Calculated properties

Compound; Space group; Theory; Theoretical band gap [eV]
tetragonal NH4FeCl4; I41/a, no. 88; HSE06; 3.64